krypton in #225 by rVV10 => theoretical band gap 6.8 eV; vs experiment: Kr (solid, Fm-3m): band gap 11.7 eV (from Wannier series limit, n=2 and 3 lines, optical exciton series)
Ni$_5$Si in #189, uniaxial strain ε = +0.75% along [11$\bar{2}$0] by DFT (PBEsol) => theoretical band gap 0.0 eV
Mo$_4$AlSn in #97 by MACE-MPA-0 (machine-learned potential) (remark: without LO-TO splitting) => highest zone-center phonon frequency 337 cm-1
K$_2$PbMnV$_2$O$_8$ in #164 by r2SCAN meta-GGA => mean electron effective mass 1.68 m_e
Nb$_3$VO$_{10}$ in #1, +1.6% (001) biaxial strain by PET-OMAD-S (machine-learned potential) => energy relative to the unstrained cell 3.656 meV/atom, mean in-plane stress, positive in tension 3.043 GPa
Cr3NiAl4 in P4/mmm by DFT (PBEsol) => net magnetic moment 0.9 μB/atom
Mn2RuAuSb2 in P-4m2, +1% uniaxial strain along [110] by DFT (PBEsol) => theoretical band gap 0.0 eV
corundum-type Mg$_4$Ta$_2$O$_9$, 67% unlike-species pairs, P$\bar{3}$c1 ordering by DFT (PBEsol) => formation energy -2.9 eV/atom